Simulation summary

We ran HSE06 ΔSCF on a Si atom (bonded to 4 N at 1.72 Å; 2.3 Å from the defect's centre; 1.0 Å into the amorphous Si3N4 from the interface) at interstitial H (charge 0; spin moment 1 μB; 0.3 Å into the Si from the interface) in a stack of Si(001) with an overlayer of Si3N4 (remark: atoms' shifts narrowly missed their lab check; one small model of the interface; the mean of any spin-split line; the H stays a proton, with its electrons on the stack's own atoms; the frozen core made Si's shifts 12% too large in test molecules; includes this model's interface dipole) and found that its silicon 2p core-electron binding energy relative to its average inside the Si with the defect absent is 1.99 eV.